First-principles data

r²SCAN+rVV10 predicts that Ta(NtBu)(NEt2)3 adsorbed on chlorinated monoclinic HfO2(-111), with 2.3 terminal Cl and 6.9 bridging Cl per nm² (coverage 0.57 per nm², intact) has a substrate deformation energy E_def,sub of 0.01 eV, an E_def(adsorbate) of 0.02 eV, an interaction energy between the distorted adsorbate and distorted surface of -0.99 eV and a ΔE_c,nl on adsorption (nonlocal dispersion term) of -0.82 eV.